Formula; Space group; Case; Functional; Remark; Result; experiment
CaPt(CN)2; Imma; -; DFT (r2SCAN); -; magnetization M 0.0 μ_B/atom; -
ScMnBi2; No. 164; -; DFT (r2SCAN); -; cell volume per atom 26 Å³ per atom; -
NiMn(OH)6; No. 1; -; r²SCAN+U+rVV10; -; "site magnetic moment (max.) 2.63 μB; J_s 0.00 T; lowest energy among non-FM spin configurations, referenced to FM -9 meV per magnetic atom"; -
CuBe2CrO4; No. 166; -; r²SCAN+U; -; cell volume per atom 9 Å³ per atom; -
RbLa2CuS6; No. 12; -; hybrid DFT (HSE06); -; calculated energy band gap 2.3 eV; -
MnO; No. 160; -; r²SCAN+U; -; "site magnetic moment (max.) 4.01 μB; J_s 0.00 T; lowest energy among non-FM spin configurations, referenced to FM -150.2 meV per magnetic atom"; MnO (Fm-3m): ordered moment = 4.58 μB (for Mn)
YRh2; No. 227; (311) slab; DFT (r2SCAN); -; specific surface energy 1.9 J m⁻²; -
NaSb(BF4)F3; Pmn21; -; DFT-PBE; -; magnetization M 0.0 μ_B/atom; -
MnSiB; No. 31; -; DFT-PBE; -; "modulus of rigidity 76 GPa; Young's modulus (Y) 201 GPa"; -
CeFeB4; No. 65; -; DFT (r2SCAN); -; "site magnetic moment (max.) 1.87 μB; J_s 0.00 T; absolute value of the spin polarization at E_F 0.0 %; lowest energy among non-FM spin configurations, referenced to FM -6 meV per magnetic atom"; -
CsMnO2; No. 62; -; hybrid DFT (HSE06); -; E_f -1.6 eV per atom; -
Rb2SmTiSe4; No. 166; -; hybrid DFT (HSE06); 4f levels left out; calculated energy band gap 2.2 eV; -